compound, space group, system, theory, result, experimental value
ZnP6ON10, C2/m, -, r²SCAN+rVV10, formation energy -0.7 eV per atom, -
Rb2MgBr4, I4/mmm, -, r²SCAN+rVV10, energy gain upon hole self-trapping 0.81 eV; position of the hole polaron level relative to the valence band edge 2.97 eV; hole polaron migration barrier 0.21 eV, -
IPtSe, Pmmn, -, rev-vdW-DF2, formation energy -0.2 eV per atom, -
TiP-type AsHf, P6_3/mmc, O at an interstitial site, DFT (r2SCAN), binding energy of a single interstitial O atom 2.07 eV; relaxation volume Ω_rel of an interstitial oxygen atom 10.4 Å3; Δμ_tot of the cell upon incorporation of a single O atom 0.00 μB, -
AuBa3Cu3Si2, P-62m, -, DFT (r2SCAN), formation energy -0.4 eV per atom, -
Ag6BiCO11, R3m, -, r²SCAN+rVV10, formation energy -0.5 eV per atom, -
Hg3MgTe4, I-42m, -, r²SCAN+rVV10, atomic volume 34 Å³/atom, -
Al2PdRu, Pmma, -, DFT (r2SCAN), ρ 7.97 g/cm³; formation energy ΔEcp relative to the most competing phases 29 meV/atom; cohesion energy 5.27 eV per atom; total DOS at the Fermi energy 0.29 per eV per atom, -
BaMg16Zn15Te32, C2, -, HSEsol, atomic volume 31 Å³/atom, -
C2N5Ti8, P4_12_12, (1 0 0) surface plane, DFT (r2SCAN), E_vac − EF 3.1 eV, -
dysprosium orthogallate, Fddd, -, DFT (r2SCAN), bulk modulus B0 166 GPa, -
CuO3V, C2/c, -, r²SCAN+U, shear modulus G 15 GPa; elastic modulus (E) 40 GPa, -
Ca7Mn8O48Si17, P1, -, r²SCAN+U, ρ 3.51 g/cm³; formation energy ΔEcp relative to the most competing phases 40 meV/atom, -
AlBr6Cl2Pa, Pm, -, hybrid DFT (HSE06), calculated bandgap energy 3.1 eV, -
tantalum dioxide fluoride, P-6m2, -, hybrid DFT (HSE06), calculated lowest direct bandgap 4.93 eV, "TaO2F (Pm-3m): optical gap 4.1 eV (powder, diffuse reflectance)"
Cu3S2, R-3m, -, DFT-PBEsol, formation energy -0.2 eV per atom, -